Compound	Symmetry	Functional	Result
Cs2MoCl6	Fm-3m	r²SCAN+U+rVV10	magnitude of e²qQ/h at the Mo site 8.34 MHz; Mo NQR frequency ν_NQR (highest line) 2.50 MHz; V_zz(Cl) 11.4 ×10²¹ V/m²; η of the EFG at Cl 0.36; magnitude of e²qQ/h at the Cl site 22.5 MHz; Cl NQR frequency ν_NQR (highest line) 11.5 MHz
trigonal Sn2Pt2CaBa	P-3m1, no. 164	r²SCAN	magnitude of e²qQ/h at the Ca site 1.38 MHz; Ca NQR frequency ν_NQR (highest line) 0.295 MHz; V_zz(Sn) 20.8 ×10²¹ V/m²; η of the EFG at Sn 0.00
KTlBaCl6	P-31c	r²SCAN+rVV10	magnitude of e²qQ/h at the Cl site 25.1 MHz; Cl NQR frequency ν_NQR (highest line) 12.7 MHz
monoclinic MnMgBi2S4Cl2	C2/m, no. 12	r²SCAN	magnitude of e²qQ/h at the Mg site 3.31 MHz; Mg NQR frequency ν_NQR (highest line) 0.878 MHz; V_zz(Mn) -3.01 ×10²¹ V/m²; η of the EFG at Mn 0.31; magnitude of e²qQ/h at the Mn site 24.0 MHz; Mn NQR frequency ν_NQR (highest line) 7.07 MHz
monoclinic PaGa2NaCl8	P2/m, no. 10	r²SCAN+rVV10	magnitude of e²qQ/h at the Ga site 27.7 MHz; Ga NQR frequency ν_NQR (highest line) 14.4 MHz; V_zz(Pa) 11.6 ×10²¹ V/m²; η of the EFG at Pa 0.74
LaNiRuSi2	I-4m2	r²SCAN	magnitude of e²qQ/h at the Ni site 9.31 MHz; Ni NQR frequency ν_NQR (highest line) 4.66 MHz; V_zz(Ru) -5.55 ×10²¹ V/m²; η of the EFG at Ru 0.00; magnitude of e²qQ/h at the Ru site 61.7 MHz; Ru NQR frequency ν_NQR (highest line) 18.5 MHz
rhombohedral K3SbSe3S	R3c, no. 161	r²SCAN+rVV10	magnitude of e²qQ/h at the S site 33.8 MHz; S NQR frequency ν_NQR (highest line) 16.9 MHz
trigonal MgCuNaF6	P312, no. 149	r²SCAN	magnitude of e²qQ/h at the Cu site 0.617 MHz; Cu NQR frequency ν_NQR (highest line) 0.308 MHz; V_zz(Mg) 0.73 ×10²¹ V/m²; η of the EFG at Mg 0.00; magnitude of e²qQ/h at the Mg site 3.52 MHz; Mg NQR frequency ν_NQR (highest line) 1.06 MHz
Sc2MgGaC	P4/mmm	r²SCAN	magnitude of e²qQ/h at the Mg site 18.8 MHz; Mg NQR frequency ν_NQR (highest line) 5.65 MHz; V_zz(Ga) -4.29 ×10²¹ V/m²; η of the EFG at Ga 0.00; magnitude of e²qQ/h at the Ga site 17.7 MHz; Ga NQR frequency ν_NQR (highest line) 8.87 MHz
tetragonal Ni6NbMg	P4/mmm, no. 123	r²SCAN	magnitude of e²qQ/h at the Nb site 5.20 MHz; Nb NQR frequency ν_NQR (highest line) 0.866 MHz
Ti4Zn2N	Fd-3m	r²SCAN	magnitude of e²qQ/h at the N site 0.050 MHz; N NQR frequency ν_NQR (highest line) 0.037 MHz
monoclinic UCs2Cl2F4	C2/m, no. 12	r²SCAN+U	magnitude of e²qQ/h at the Cl site 7.78 MHz; Cl NQR frequency ν_NQR (highest line) 3.93 MHz; V_zz(F) 2.26 ×10²¹ V/m²; η of the EFG at F 0.70